Computed values

crystal & case & method & remark & result \\
\hline
amorphous HfO2 with 6.7 OH per nm² & reaction O-H* + HfCp(NMe2)3 → O-Hf(C5H5)(NMe2)2* + HNMe2 (HfCp(NMe2)3 = (cyclopentadienyl)tris(dimethylamido)hafnium) at a full inhibitor layer of trichloro(propyl)silane (bound by Si(nPr)Cl3 + H* → SiC3H7Cl2* + HCl; 2.5 per nm²), 1.19 nm² cell & optB88-vdW//r2SCAN+rVV10 & not checked against measurements; a spectator ligand has slipped on or left its metal; one patch of a glass that a learned potential made & reaction energy before product desorption, relative to the separated reactants 0.88 eV \\
Ru(0001) (clean surface) & reaction [C5H9O2]* + HfCl4 → Cl* + [C5H9O2]HfCl3* at a full inhibitor layer of pivalic acid (bound by tBuCOOH → C5H9O2* + ½ H2; 3.8 per nm²), less one molecule per cell,, 1.57 nm² cell & optB88-vdW//r2SCAN+rVV10 & not checked against measurements; other bonds change too & reaction energy before product desorption, relative to the separated reactants -2.31 eV \\
a-SiO$_2$ with a surface OH coverage of 4.1 per nm² & reaction O-H* + MoO2Cl2 → O-MoO2Cl* + HCl at a full inhibitor layer of 1,3-diisopropylimidazol-2-ylidene (bound by IiPr + H* → C9H17N2*; 0.7 per nm²), 1.45 nm² cell & rev-vdW-DF2//r2SCAN+rVV10 & not checked against measurements; one patch of a glass that a learned potential made; the slab has a lower form & ΔE$_{rxn}$ (separated reactants → separated products) -0.66 eV \\
dissociation of adsorbed NbI$_2$ into NbI* and I* on Si-terminated NbSi$_2$(10$\bar{1}$2) & - & RPBE//rev-vdW-DF2 & this method puts whole depositions too far uphill; the surface itself rearranges & reaction energy E$_{rxn}$, non-interacting separate adsorbates -0.37 eV \\
otherwise Cl-covered Si(001)-2×1 & reaction CH3* + H* → CH4(g) (recombinative desorption) at the two atoms of one dimer (Si-CH3 and Ge-H), 2.36 nm² cell & HSE06-D3(BJ)//r2SCAN+rVV10 with a ωB97M-V cluster correction & not checked against measurements; other bonds change too; the surface rearranged as it relaxed & ΔE$_{rxn}$ (to separated products) 1.77 eV; reaction energy (to the adsorbed products, before desorption) 1.51 eV; desorption energy E$_{des}$ of the gaseous product 0.26 eV \\
reaction SiI* → I* + Si* on Si-terminated TiSi(210) (axes b < c < a) & - & RPBE//rev-vdW-DF2 & not checked against measurements & reaction energy E$_{rxn}$, non-interacting separate adsorbates -0.18 eV \\
reaction Ti(Cp)* + H* → Ti* + CpH* on N/Ti-terminated TiN(100) & - & r2SCAN+rVV10//rev-vdW-DF2 & this method puts whole depositions too far uphill & reaction energy E$_{rxn}$, non-interacting separate adsorbates 2.55 eV \\
loss of one F atom from adsorbed CF$_2$O to the Rh(111) surface, leaving CFO* and F* & - & rev-vdW-DF2 & not checked against measurements & reaction energy E$_{rxn}$, non-interacting separate adsorbates -0.50 eV \\
the reaction MoHOCl3* + H* → MoOCl3* + H2* on Mo(110) & - & RPBE//rev-vdW-DF2 & this method puts whole depositions too far uphill & reaction energy E$_{rxn}$, non-interacting separate adsorbates 0.65 eV \\
N$_2$H$_4$* → NH$_2$NH* + H* on Hf/N-terminated HfN(100) & - & RPBE//rev-vdW-DF2 & not checked against measurements; the program warned about an electronic state & reaction energy E$_{rxn}$, non-interacting separate adsorbates -0.90 eV \\
the reaction AlHCl2* → AlCl2* + H* on Al-terminated γ-TiAl(110) & - & rev-vdW-DF2 & this method puts whole depositions too far uphill & reaction energy E$_{rxn}$, non-interacting separate adsorbates -0.45 eV \\
W(110) (clean surface) & reaction RuCp2 → C10H9Ru* + H* (by C-H scission; RuCp2 = bis(cyclopentadienyl)ruthenium), 1.13 nm² cell & r2SCAN+rVV10 & not checked against measurements & reaction energy before product desorption, relative to the separated reactants -4.41 eV \\
C$_2$H$_2$* → 2 CH* on Ni(111) & - & rev-vdW-DF2 & not checked against measurements & reaction energy E$_{rxn}$, non-interacting separate adsorbates 0.32 eV \\
dissociation of adsorbed SiHBr$_3$ into SiBr$_3$* and H* on Si-terminated t-MoSi$_2$(112) (tetragonal) & - & RPBE//rev-vdW-DF2 & not checked against measurements & reaction energy E$_{rxn}$, non-interacting separate adsorbates -1.25 eV \\
hydroxylated m-ZrO$_2$($\bar{1}$11) slab carrying 4.5 bridging OH per nm² & reaction OH* + aniline → NHPh* + H2O, 1.33 nm² cell & HSE06-D3(BJ)//r2SCAN+rVV10 & not checked against measurements & reaction energy before product desorption, relative to the separated reactants -1.41 eV; ΔE$_{rxn}$ (separated reactants → separated products) -0.18 eV; product desorption energy 1.22 eV \\
dissociation of adsorbed CH$_3$C(C)CH$_3$ into CH$_3$C(C)CH$_2$* and H* on Si-terminated Mo$_5$Si$_3$(110) & - & optB88-vdW//rev-vdW-DF2 & not checked against measurements & reaction energy E$_{rxn}$, non-interacting separate adsorbates -0.01 eV \\
surface reaction H$_2$O(ads) + F(ads) → HF(ads) + OH(ads) on Cu(111) & - & RPBE//rev-vdW-DF2 & not checked against measurements & reaction energy E$_{rxn}$, non-interacting separate adsorbates 0.20 eV \\
Cu$_2$O(100) with bridging OH at an areal density of 5.6/nm², standing in for copper's native oxide & reaction O-H* + Hf(OtBu)4 → O-Hf(OtBu)3* + tBuOH (Hf(OtBu)4 = tetrakis(tert-butoxo)hafnium), 1.43 nm² cell & rev-vdW-DF2//r2SCAN+rVV10 & not checked against measurements & reaction energy before product desorption, relative to the separated reactants -1.34 eV; ΔE$_{rxn}$ (separated reactants → separated products) -0.72 eV; annealed-surface reaction energy, separated reactants to separated products -0.94 eV; product desorption energy 0.63 eV \\
otherwise H-covered Si(001)-2×1 & reaction CH3* + H* → CH4(g) (recombinative desorption) at the two atoms of one dimer (Si-CH3 and Si-H), 2.36 nm² cell & HSE06-D3(BJ)//r2SCAN+rVV10 with a CCSD(T) cluster correction & not checked against measurements & energy of reaction to the separated products 1.96 eV; reaction energy with products still adsorbed 1.81 eV; E$_{des}$ of the gaseous product 0.16 eV \\
Al(CH$_3$CH(CH$_3$)O)Cl_ads → Al(CH$_3$CH(CH$_3$)O)_ads + Cl_ads on Al$_3$Ti(110) (Al termination) & - & optB88-vdW//rev-vdW-DF2 & this method puts whole depositions too far uphill & reaction energy E$_{rxn}$, non-interacting separate adsorbates 0.94 eV \\
reaction Sc(Me-amd)2* + H* → Sc(Me-amd)* + HMe-amd* on Al/Sc-terminated Al3Sc(111) & HMe-amd: N,N'-dimethylacetamidine, Me-amd: N,N'-dimethylacetamidinate & rev-vdW-DF2 & this method puts whole depositions too far uphill & reaction energy E$_{rxn}$, non-interacting separate adsorbates 1.11 eV \\
elementary step Ta(HBr)(NH)Br$_3$(ad) → Ta(NH)Br$_3$(ad) + HBr(ad) on ε-TaN(10$\bar{1}$1) terminated by N atoms & - & optB88-vdW//rev-vdW-DF2 & this method puts whole depositions too far uphill & reaction energy E$_{rxn}$, non-interacting separate adsorbates -0.93 eV \\
otherwise clean Si(001)-2×1 with one Sb atom replacing the atom at the nearest equivalent top site not bonded to the site & reaction H* + H* → H2(g) (recombinative desorption) at the two atoms of one dimer (Si-H and Si-H), 2.36 nm² cell & HSE06-D3(BJ)//r2SCAN+rVV10 & not checked against measurements & energy of reaction to the separated products 2.10 eV; reaction energy with products still adsorbed 2.02 eV; E$_{des}$ of the gaseous product 0.09 eV \\
amorphous TiO2 with 4.1 OH per nm² & reaction O-[C5H13O2Si]* + MoCl5 → O-MoCl4* + [C5H13O2Si]Cl* at a full inhibitor layer of trimethoxy(propyl)silane (bound by Si(nPr)(OMe)3 + H* → SiC5H13O2* + CH4O; 2.0 per nm²), less one molecule per cell,, 1.46 nm² cell & optB88-vdW//r2SCAN+rVV10 & not checked against measurements; one patch of a glass that a learned potential made & reaction energy before product desorption, relative to the separated reactants -1.31 eV \\
reaction iPr-amd* → CH3CH(CH3)NC(CH2)NCH(CH3)CH3* + H* on Si-terminated NiSi2(111) & iPr-amd: N,N'-diisopropylacetamidinate & rev-vdW-DF2 & not checked against measurements & reaction energy E$_{rxn}$, non-interacting separate adsorbates 0.04 eV \\
a-Ta$_2$O$_5$ with a surface OH coverage of 4.7 per nm² & reaction O-H* + RuCp2 → O-Ru(C5H5)* + CpH (RuCp2 = bis(cyclopentadienyl)ruthenium), 1.27 nm² cell & r2SCAN+rVV10 & not checked against measurements; one patch of a glass that a learned potential made; the slab has a lower form & reaction energy before product desorption, relative to the separated reactants -0.19 eV; ΔE$_{rxn}$ (separated reactants → separated products) 1.22 eV; product desorption energy 1.42 eV \\
amorphous Si3N4 with 4.3 NH2 and 4.3 NH per nm² & reaction N-H* + Mo(MeCp)(CO)2(NO) → N-Mo(CO)2(NO)* + MeCpH (Mo(MeCp)(CO)2(NO) = dicarbonyl(methylcyclopentadienyl)(nitrosyl)molybdenum), 1.16 nm² cell & HSE06-D3(BJ)//r2SCAN+rVV10 & not checked against measurements; its edge-sharing tetrahedra may be unusually reactive; one patch of a glass that a learned potential made; the slab has a lower form & reaction energy before product desorption, relative to the separated reactants 0.10 eV; ΔE$_{rxn}$ (separated reactants → separated products) 0.53 eV; annealed-surface reaction energy, separated reactants to separated products 0.21 eV; product desorption energy 0.43 eV \\
dissociation of adsorbed SiBrCl$_2$ into SiBrCl* and Cl* on Si-terminated Mo$_3$Si(110) & - & r2SCAN+rVV10//rev-vdW-DF2 & not checked against measurements & reaction energy E$_{rxn}$, non-interacting separate adsorbates 0.10 eV \\